Computed values

## Ni$_{2}$PtGe$_{4}$ (No. 166)
r2SCAN results
V/N: 15.3 Å^3/atom